Simulation summary

| Compound | Symmetry | System | Method | Remark | Result |
|---|---|---|---|---|---|
| tetragonal Hf3MoC4 | I4/mmm, No. 139 | - | r2SCAN+SOC | - | electronic density of states near the Fermi level (within about 0.2 eV) 0.331 states/eV per atom |
| monoclinic ordered Al0.5Ga0.5Te | Cm, No. 8 | - | vdW-DF2 | - | directionally averaged hole effective mass (harmonic mean) 0.299 m0 |
| orthorhombic TaMoAuAl5 | Pmm2, No. 25 | - | r²SCAN | - | density 8.140 g/cm³; ⟨dNN⟩ 2.668 Å; a 3.724 Å; b 3.810 Å; c lattice constant 8.755 Å; average Ta-site bond length (12 nearest neighbors) 2.833 Å |
| rhombohedral RbFeF6 | R-3, No. 148 | using the KFeF6 cell parameters | MS1 | doubtful | effective mass of electrons 6.37 m0 |
| hexagonal HfZr5Se6 | P-62m, No. 189 | - | HSE06 | - | electronic density of states near the Fermi level (within about 0.4 eV) 0.290 states/eV per atom; Voigt–Reuss–Hill shear modulus 44.98 GPa; VRH Young's modulus 118.5 GPa; C11 148.2 GPa; C12 96.28 GPa; C13 72.84 GPa |
| trigonal Ta2TiSi3C6 | P3m1, No. 156 | +2% (11-20) biaxial strain | HSE06 | - | ΔE vs. the undeformed cell 12.55 meV atom⁻¹; average in-plane normal stress (+ tensile, − compressive) 8.437 GPa |
| C4H6O2Se2 | P-1 | on the lattice of C4H6O2S2 | TASK | - | calculated bandgap 2.28 eV |
| rhombohedral IrPtGe2Si2 | R-3m, No. 166 | -1.2% (0001) biaxial strain | PBEsol | - | cell volume per atom 16.3 A^3/atom |
| TlGeTe3 | P-31m | - | vdW-DF2 | doubtful: it includes the strain energy of another functional's geometry | enthalpy of formation 0.07 eV atom⁻¹ |
| orthorhombic IrAl2BiO8 | Cmmm, No. 65 | - | r²SCAN | - | calculated bandgap 0.00 eV |
| Fe6GaMg | P4/mmm | - | PBEsol | - | enthalpy of formation 0.06 eV atom⁻¹ |
| trigonal Cr2PdS6 | P-31m, No. 162 | P = 2 GPa | PBEsol+SOC | - | net spin moment 0.49 μB/atom |